First-principles data

GGA-PBEsol run on PdAg5Sn2 [P3m1] finished: lattice constant a = 3.064 Å, c lattice constant = 18.11 Å
r²SCAN run on famatinite-type Cu₃SbSe₄, iridium incorporated on the antimony sublattice, substituted fraction x = 1/4 finished: lattice constant a = 5.614 Å, c lattice constant = 11.21 Å, average of the 4 shortest interatomic distances from the doping site = 2.377 Å, volume change per atom = -2.486 %
r²SCAN run on SrCuGe [P63/mmc] finished: lattice constant a = 4.169 Å, c lattice constant = 9.307 Å
GGA-PBEsol run on Zn₃AgBa₂Sb₄ [C222] finished: lattice constant a = 7.032 Å, length of lattice vector b = 7.044 Å, c lattice constant = 10.35 Å
GGA-PBEsol run on Al₄Ag [I4/m], nickel incorporated on the aluminum sublattice (site 1 of 2), substituted fraction x = 1/32 finished: lattice constant a = 6.350 Å, c lattice constant = 4.000 Å, average of the 12 shortest interatomic distances from the doping site = 2.759 Å, volume change per atom = -1.515 %
rVV10 run on VTe₂ [P3̄m1], manganese incorporated on the vanadium sublattice, substituted fraction x = 1/9 finished: lattice constant a = 3.758 Å, c lattice constant = 6.512 Å, average of the 6 shortest interatomic distances from the doping site = 2.691 Å, volume change per atom = 0.021 %
r²SCAN run on Cr₃Se₄ [P1̄] finished: lattice constant a = 3.664 Å, length of lattice vector b = 6.342 Å, c lattice constant = 6.933 Å
r²SCAN run on In₃Pt₂ [P3̄m1], silver incorporated on the platinum sublattice, 8.33% Ag substitution finished: lattice constant a = 4.577 Å, c lattice constant = 5.586 Å, average of the 11 shortest interatomic distances from the doping site = 2.942 Å, volume change per atom = 0.776 %
HSE run on Ba2SbH [P4/nmm] finished: lattice constant a = 5.138 Å, c lattice constant = 9.701 Å, density ρ = 5.154 g/cm³, mean distance to the closest neighbouring atom = 2.859 Å, mean bond length at the Sb site for 14-fold coordination = 3.780 Å
r²SCAN run on WSi₅C₆ [P2] finished: lattice constant a = 4.423 Å, length of lattice vector b = 4.440 Å, c lattice constant = 7.029 Å
r²SCAN run on Ga₂Ag₂Se₃Te [C2], sulfur incorporated on the selenium sublattice (site 1 of 2), substituted fraction x = 1/12 finished: lattice constant a = 12.65 Å, length of lattice vector b = 6.042 Å, c lattice constant = 6.147 Å, average of the 4 shortest interatomic distances from the doping site = 2.430 Å, volume change per atom = -0.851 %
r²SCAN run on In₂Sc₃YN₆ [P3m1], sulfur incorporated on the nitrogen sublattice (site 1 of 6), substituted fraction x = 1/24 finished: lattice constant a = 3.295 Å, c lattice constant = 16.06 Å, average of the 6 shortest interatomic distances from the doping site = 2.480 Å, volume change per atom = 2.112 %